DFT results

NbVSi (space group P-62m) was studied in r²SCAN, where its magnetic moment equals 0.4 μB/atom.
Within r²SCAN, the lithium neodymium zinc antimonide Li5Nd2Zn3Sb6 (space group R3m) (remark: 4f moments left out) is found to have a magnetic moment of 0.0 μB/atom.
the cobalt beryllium boride Co3Be2B4 (space group P6/mmm) was studied in r²SCAN, where its magnetic moment equals 0.3 μB/atom.
Within r²SCAN, the bismuth copper selenide BiCuSe2 (space group R-3m) is found to have a magnetic moment of 0.0 μB/atom.
Within r2SCAN+rVV10, lead dioxide (space group Pnma) is found to have a magnetic moment of 0.0 μB/atom.
Within PBE, Fe3Ga intermetallic (space group Pm-3n) is found to have a magnetic moment of 1.7 μB/atom.
Within PBE, the sodium niobium selenide Na3NbSe4 (space group Cmc21) is found to have a magnetic moment of 0.0 μB/atom.
the manganese vanadium nitride MnVN2 (space group P4/mmm) was studied in r²SCAN, where its magnetic moment equals 0.0 μB/atom.
Within r²SCAN, the cerium cobalt phosphide Ce3Co7P5 (space group I-4m2) (remark: the magnetic order is undecided) is found to have a magnetic moment of 0.4 μB/atom.
Lu3Re7B2 (space group R-3m) was studied in r²SCAN, where its magnetic moment equals 0.0 μB/atom.
Within r2SCAN+U, Lu2Mn3O6 (space group P-1) is found to have a magnetic moment of 0.0 μB/atom.
Within HSEsol, RbPb2ClF4 (space group Amm2) is found to have a magnetic moment of 0.0 μB/atom.
Ba2YTaO6 (space group R-3) was studied in HSE06, where its magnetic moment equals 0.0 μB/atom.
the sodium gold sulfide Na3AuS2 (space group R-3c) was studied in r2SCAN+rVV10, where its magnetic moment equals 0.0 μB/atom.
Within PBE, Y2AlGe2 (space group P4/mbm) is found to have a magnetic moment of 0.0 μB/atom.
Within HSE06, the gold gallium iodide AuGaI4 (space group I-4) is found to have a magnetic moment of 0.0 μB/atom.
Within r2SCAN+U, CoFe(AsO4)2 (space group P-4) is found to have a magnetic moment of 0.1 μB/atom.
CuZnPS4 (space group I-4) was studied in r2SCAN+rVV10, where its magnetic moment equals 0.0 μB/atom.
Within r²SCAN, the gadolinium tungsten oxide Gd2WO6 (space group Ccce) is found to have a magnetic moment of 0.0 μB/atom.
Within PBE, cubic barium titanate (space group Pm-3m) is found to have a magnetic moment of 0.0 μB/atom.
YbCo6Ge6 (space group P6/mmm) was studied in r²SCAN (remark: the magnetic order is undecided), where its magnetic moment equals 0.0 μB/atom.
the lutetium chromium oxide Lu2Cr2O7 (space group P41212) was studied in r2SCAN+U (remark: the magnetic order is undecided), where its magnetic moment equals 0.4 μB/atom.
the strontium nickel cobalt oxide Sr3NiCoO5 (space group C2/c) was studied in r2SCAN+U, where its magnetic moment equals 0.0 μB/atom.
Within PBE, RhAl3 (space group Pm-3m) is found to have a magnetic moment of 0.0 μB/atom.
Li3TiV3O8 (space group R-3m) was studied in r2SCAN+U (remark: the magnetic order is undecided), where its magnetic moment equals 0.1 μB/atom.
Within r²SCAN, CsRuSiO5 (space group P4/nmm) is found to have a magnetic moment of 0.0 μB/atom.
the lithium silver arsenide Li2AgAs (space group F-43m) was studied in PBE, where its magnetic moment equals 0.0 μB/atom.
Within r2SCAN+rVV10, the cesium cadmium selenide CsCd2Se3 (space group P41212) is found to have a magnetic moment of 0.0 μB/atom.
Within r²SCAN, CuMnO3 (space group Im-3) is found to have a magnetic moment of 0.0 μB/atom.
the cobalt telluride Co3Te8 (space group R-3) was studied in r²SCAN, where its magnetic moment equals 0.1 μB/atom.
the titanium ruthenium rhodium silicide Ti2Ru3RhSi2 (space group Pn-3m) was studied in r²SCAN, where its magnetic moment equals 0.1 μB/atom.
Within PBE, Eu2O2H (space group R3m) is found to have a magnetic moment of 2.8 μB/atom.